crystal & system & functional & remark & ¹³⁹La isotropic hyperfine coupling constant [MHz] & b(¹³⁹La) (A∥ = a$_{iso}$ + 2b) [MHz] \\
\hline
hexagonal La$_{2}$O$_{3}$ & fluorine–vacancy complex (F$_\text{O}$–Vac$_\text{O}$), charge -1, spin 1, on the O site with 6 La at a mean 2.73 Å and the O site with 4 La at a mean 2.39 Å, about Cs symmetry, nucleus: La with 7 O at 2.36 to 2.78 Å, 5.37 Å from the atom with the most spin, mean of 2 alike & PBEsol on HSE06 geometries & hardly checked against measurements for such a metal; the orbital term is left out, and may be large; the isotropic part lacks core polarization & -5.10 & 0.87 \\